Calculated properties

We ran ωB97M-V//r2SCAN+rVV10 on the reaction O-H* + GaMe3 → O-GaMe2* + CH4 (GaMe3 = trimethylgallium) at a full inhibitor layer of (dimethylamino)trimethylsilane (bound by SiMe3(NMe2) + H* → SiC3H9* + C2H7N; 2.5 per nm²) on amorphous HfO₂ with 6.7 OH/nm² (1.19 nm² cell) (remark: not checked against measurements; one patch of a glass that a learned potential made) and found that its transition-state energy (relative to the separated reactants) is -0.11 eV, its activation barrier (from the adsorbed state) is 0.79 eV, its shift of the transition-state energy by the inhibitor (inhibited less uninhibited surface, each at its best site) is 0.26 eV, its reaction energy (from the separated reactants to the adsorbed products) is -1.72 eV and its reaction energy (from the separated reactants to the separated products) is -1.64 eV.
When the reaction SiH3(NiPr2) → SiH3* + NiPr2* (SiH3(NiPr2) = (diisopropylamino)silane) at a full inhibitor layer of butanethiol (bound by BuSH → C4H9S* + ½ H2; 6.1 per nm²), less one molecule per cell, on bare tungsten(110) (1.48 nm² cell) is calculated with r2SCAN+rVV10 (remark: not checked against measurements; from a constrained structure, not a true saddle; the reference layer relaxed to a lower form), the transition-state energy (relative to the separated reactants) is 3.44 eV, the activation barrier (from the adsorbed state) is 3.94 eV and the shift of the transition-state energy by the inhibitor (inhibited less uninhibited surface, each at its best site) is 6.58 eV.
When the reaction RuCpEt(CO)2 → Ru(C5H5)Et(CO)* + CO* (RuCpEt(CO)2 = dicarbonyl(cyclopentadienyl)(ethyl)ruthenium) at a full inhibitor layer of acetic acid (bound by AcOH → C2H3O2* + ½ H2; 5.6 per nm²) on clean TiN (100) facet (1.78 nm² cell) is calculated with rev-vdW-DF2//r2SCAN+rVV10 (remark: not checked against measurements; an unconfirmed saddle), the transition-state energy (relative to the separated reactants) is 2.02 eV, the activation barrier (from the adsorbed state) is 2.38 eV and the shift of the transition-state energy by the inhibitor (inhibited less uninhibited surface, each at its best site) is 2.21 eV.
We ran rev-vdW-DF2//r2SCAN+rVV10 on the reaction Hf(MeCp)2Me(OMe) → C14H19HfO* + H* (by C-H scission; Hf(MeCp)2Me(OMe) = methoxo(methyl)bis(methylcyclopentadienyl)hafnium) on bare Ru(0001) (1.01 nm² cell) (remark: r2SCAN+rVV10 missed its lab check on barriers; crowded by its periodic images; other bonds change too) and found that its transition-state energy (relative to the separated reactants) is -1.73 eV.
We ran optB88-vdW//r2SCAN+rVV10 on the reaction Ru(PhEt)(Et-chd) → Ru(PhEt)* + Et-chd* (Ru(PhEt)(Et-chd) = (1-ethyl-1,4-cyclohexadiene)(ethylbenzene)ruthenium) at a full inhibitor layer of acetic acid (bound by AcOH → C2H3O2* + ½ H2; 6.7 per nm²), less one molecule per cell, on bare copper(111) (1.48 nm² cell) (remark: not checked against measurements; a surface atom is drawn up, over an unknown barrier; from a constrained structure, not a true saddle; the inhibitors move aside, over an unknown barrier) and found that its transition-state energy (relative to the separated reactants) is 1.98 eV, its activation barrier (from the adsorbed state) is 2.85 eV and its shift of the transition-state energy by the inhibitor (inhibited less uninhibited surface, each at its best site) is 2.16 eV.
When the reaction RuCpEt(CO)2 → Ru(C5H5)Et(CO)* + CO (RuCpEt(CO)2 = dicarbonyl(cyclopentadienyl)(ethyl)ruthenium) at a full inhibitor layer of acetic acid (bound by AcOH + OH* → C2H3O2* + H2O; 3.4 per nm²), less one molecule per cell, on amorphous SiO₂ with 4.1 OH/nm² (1.45 nm² cell) is calculated with HSE06-D3(BJ)//r2SCAN+rVV10 (remark: not checked against measurements; an unconfirmed saddle; one patch of a glass that a learned potential made; the slab has a lower form), the transition-state energy (relative to the separated reactants) is 1.60 eV, the activation barrier (from the adsorbed state) is 2.34 eV and the shift of the transition-state energy by the inhibitor (inhibited less uninhibited surface, each at its best site) is 0.30 eV.